DFT results

| compound | space group | case | method | remark | result |
|---|---|---|---|---|---|
| gas-phase dissociative electron attachment e⁻ + AlMe2Et → AlMeEt + CH3⁻ | - | - | CCSD(T)//ωB97X-D3(BJ) | not checked against measurements | reaction threshold energy from thermochemistry at 0 K 3.47 eV |
| OH-terminated amorphous HfO₂ (6.7 OH nm⁻²) | - | reaction O-H* + HfCp2Me2 → O-Hf(C5H5)2Me* + CH4 (HfCp2Me2 = bis(cyclopentadienyl)dimethylhafnium) at a full inhibitor layer of trimethoxy(propyl)silane (bound by Si(nPr)(OMe)3 + H* → SiC5H13O2* + CH4O; 2.5 per nm²), lateral cell area 1.19 nm², under 10 Pa of gas | transition-state theory on HSE06-D3(BJ)//r2SCAN+rVV10 | not checked against measurements; from a constrained structure, not a true saddle; one patch of a glass that a learned potential made; the final products' energy is unknown; with estimated vibrations | log10 of the net rate per site in s⁻¹ at 150 °C, ignoring competing reactions -39.1; log10 of the net rate per site in s⁻¹ at 250 °C, ignoring competing reactions -32.2; log10 of the net rate per site in s⁻¹ at 350 °C, ignoring competing reactions -27.4 |
| Si | - | (Ag_Si + Hᵢ) complex, M_tot = 1 μ_B at q = -1, M_tot = 0 μ_B at q = -2 | DD-r2SCAN | this level is far from its measurements; such barriers missed their lab check, and real ones can be far lower | height of the crossing point above the initial-state minimum in the configuration coordinate diagram, electron capture at q = -1 0.02 eV; Marcus activation energy for electron capture by the defect in charge state -1 0.02 eV; hole capture barrier from Marcus theory (initial charge state -2) 2.47 eV |
| zincblende SiGe | F4̄3m | Bᵢ defect, an ordered alloy, charge +1, C3v symmetry, local vibrational mode: the 2nd highest of 3 found about its light atoms, mostly of atoms other than the defect's B, in a phonon gap | DFT-r2SCAN | the structure may be metastable in r2SCAN; further local modes may be missing | mode kinetic energy fraction on the larger contributor of 2 nearby Si atoms 0.03; fraction of the mode's kinetic energy on a nearby Si atom (smaller contribution of 2 such atoms) 0.03 |